## entrance-channel complex of the gas-phase ScBr$_{3}$ + HI → ScBr$_{2}$I + HBr protolysis, 2S+1 = 1
ωB97X-D3(BJ) results
Sc–Br separation for the bond that undergoes scission in the reaction: 2.42 Å
Mayer bond order of the Sc–Br bond broken in the reaction: 1.08
H–I separation for the bond that undergoes scission in the reaction: 1.61 Å
Mayer bond order of the H–I bond broken in the reaction: 0.96
d(Sc–I) for the bond formed by the reaction: 2.88 Å
MBO of the Sc–I bond that forms in the reaction: 0.47

## fcc aluminum, Vac$_\text{Al}$-mediated Mo$_\text{Al}$ diffusion, path: the lowest for long-range travel
RPBE results
remark: the same calculation in PBEsol missed its lab check
ΔP$_{min}$, lowest principal value of the transition-state elastic dipole tensor less the orientational average of the ground-state one (P > 0 for expansion): -3.3 eV
second-largest eigenvalue of the migration dipole tensor P$_{sad}$ − ⟨P$_{gs}$⟩, ground state averaged over its orientations, positive sign for dilation: 1.3 eV
maximum eigenvalue of the elastic dipole difference P$_{saddle}$ − ⟨P$_{gs}$⟩, with ⟨ ⟩ the average over orientations (positive = expansive): 6.9 eV

## the gas-phase reaction AlH2Cp → AlH + CpH
CCSD(T)//PBE0-D3(BJ) results
remark: the same calculation in ωB97M-V missed its lab check
enthalpy of reaction at 298 K: 189.1 kJ mol⁻¹

## isolated neutral Co–Rb atom pair, most stable electronic state found, E = 0 for the dissociated atoms
scalar-relativistic Hartree-Fock results
remark: not checked against measurements
pair potential V(r) at r = 2 Å: 4.877 eV
pair potential V(r) at r = 2.2 Å: 3.623 eV
pair potential V(r) at r = 2.4 Å: 2.649 eV